DFT results

Calculations on an O vacancy near the interface of orthorhombic HfO2(100) on amorphous SiO2 (0.3 Å into the orthorhombic HfO2 from interface 1) with HISS (remark: one site in one model; a metastable level in HSE06; includes a wider rearrangement of the stack; the same calculation in HSE06 missed its lab check) yield a trap level E_t(+2/+1) referenced to E_V of orthorhombic HfO₂ of 5.34 eV and a trap level E_t(+1/0) referenced to E_V of orthorhombic HfO₂ of 3.57 eV.

With DFT (r2SCAN), we obtain for interstitial H near the interface of orthorhombic HfO2(100) on amorphous Al2O3 (1.5 Å into the orthorhombic HfO2 from interface 1, bonded to 1 Hf + 1 O at charge +1, bonded to 2 Hf at charge -1) (remark: one site in one model; the same calculation in HSE06 missed its lab check) a trap level E_t(+1/-1) referenced to E_V of orthorhombic HfO₂ of 3.18 eV.